TASK gives a C vacancy near the interface of SiO2 on 4H-SiC(1-100) (0.2 Å into the 4H-SiC from interface 1, at a site bonded to 1 O + 3 Si) (remark: one site in one model; the defect moves or rebonds away from this site; its rebonding leaves an atom further out short of a bond; not converged with the cell's size; the same calculation in HSE06 missed its lab check) an effective correlation energy U (charge -1) of -0.28 eV.